First-principles data

When the reaction BCl* → B* + Cl* (decomposition of an adsorbed fragment; the group's Cl moves to a surface Ge atom that is two bonds from its site) bridging the two atoms of one dimer (Ge and Ge) on Ge(001)-(2×1) with no spectator adsorbates around the reaction site (lateral cell area of 2.56 nm²) is calculated with RPBE//r2SCAN+rVV10 (remark: r2SCAN+rVV10 missed its lab check on barriers), the activation barrier is 1.19 eV and the reverse barrier is 1.11 eV.

When the ligand transfer F* + GaCl3 → Cl* + GaFCl2, which hands Cl to a top Zr atom (originally bonded to 6 F) on β-phase ZrF₄(100) (A = 1.54 nm² per surface cell) is calculated with ωB97M-V//r2SCAN+rVV10 (remark: r2SCAN+rVV10 missed its lab check on barriers; a higher saddle may lie on the way), the activation barrier (from the adsorbed state) is 0.48 eV, the transition-state energy (relative to the separated reactants) is -0.81 eV, the reverse barrier (from the adsorbed products) is 0.09 eV and the overall barrier (largest rise from any state to a later one, desorption included) is 1.93 eV.